Cd2GeSiAs4 in I-42m
functional: hybrid DFT (HSE06)
N(E) within ~0.2 eV of EF: 0.034 states/eV per atom

GaAlIn2PAs3 in Pmm2, No. 25
functional: DFT-PBEsol
V/N: 24.6 Å3/atom

Al5P4As in I-4m2
functional: DFT-PBEsol
E_f: -0.55 eV/atom

CaAg2La in Fm-3m
functional: DFT-PBEsol
N(E) within ~0.2 eV of EF: 0.776 states/eV per atom
mean magnitude of the group velocity on the Fermi surface: 4.150 10⁵ m/s
free-carrier plasma energy averaged over all directions: 4.331 eV
direction-averaged ρλ: 13.11 10⁻¹⁶ Ω m²